Simulation summary

r²SCAN predicts that tetragonal Nb2Rh2GaSb [I-42d, tetragonal] has an electron effective mass of 0.29 m_e.
r²SCAN+rVV10 gives monoclinic AcSiS3 [P21/c, monoclinic] a volume of 24 Å³/atom.
r²SCAN+rVV10 gives monoclinic Tl2CuPaSe4 [P2/m, monoclinic] an electron effective mass of 1.70 m_e.
HSE gives orthorhombic aluminium orthovanadate [Cmcm, orthorhombic] a calculated least direct gap of 4.75 eV and a calculated band gap with spin-orbit coupling of 4.75 eV.
r²SCAN predicts that cubic BaCaZnIn [F-43m, cubic] has an interband ε2 (0.5 eV) of 42, an interband ε2 (0.75 eV) of 30, an interband ε2 (1 eV) of 26, an interband ε2 (1.25 eV) of 22, an interband ε2 (1.5 eV) of 14 and an interband ε2 (2 eV) of 16.
HSE predicts that Ni3MoO4(TeO3)2 [P212121] has a calculated least direct gap of 4.01 eV and a calculated band gap with spin-orbit coupling of 3.98 eV.
r²SCAN+rVV10 predicts that hexagonal LaPdSb [P63/mmc, hexagonal] has a volume of 25 Å³/atom.
r²SCAN gives monoclinic Sr4PSe2Br [P2/m, monoclinic] a r2SCAN gap without the coupling of 1.13 eV.
r²SCAN gives rhombohedral AuIn2S [R-3m, rhombohedral] a volume of 22 Å³/atom.
r²SCAN predicts that orthorhombic Tm6Ni2Ga [Immm, orthorhombic] has a nearest neighbours (Ni–Ni) of 2.37 Å, a nearest neighbours (Tm–Ni) of 2.66 Å and a nearest neighbours (Tm–Ga) of 2.94 Å.
r²SCAN predicts that Y5Ir4Au [P4/mmm] has a plasma frequency of 4.22 eV, a rms Fermi velocity of 7.18 ×10⁵ m/s, a resistivity times mean free path of 20.8 ×10⁻¹⁶ Ω m², a lowest plasma frequency of 4.11 eV, a highest plasma frequency of 4.42 eV and a resistivity times mean free path along best axis of 20.3 ×10⁻¹⁶ Ω m².
r²SCAN predicts that rhombohedral YTi2Co9 [R-3m, rhombohedral] has a nearest neighbours (Co–Co) of 2.34 Å, a nearest neighbours (Ti–Co) of 2.75 Å and a nearest neighbours (Y–Co) of 2.78 Å.
r²SCAN+U gives triclinic NiCrO3 [P-1, triclinic] a magnetic moment of 0.0 μB/atom.
r²SCAN predicts that HgMn(SeCN)4 [I-4] has a field gradient Vzz (N) of -3.90 ×10²¹ V/m², a field gradient's asymmetry (N) of 0.42, a quadrupole coupling size (N) of 1.93 MHz, a highest NQR line (N) of 1.64 MHz, a field gradient Vzz (Se) of 52.3 ×10²¹ V/m² and a field gradient's asymmetry (Se) of 0.65.
HSE predicts that orthorhombic Rb2PtTe2 [Immm, orthorhombic] has a calculated band gap of 1.7 eV.
HSE gives triclinic Cr4(P4O13)(PO4)(P2O7) [P-1, triclinic] a calculated gap of one spin of 5.40 eV.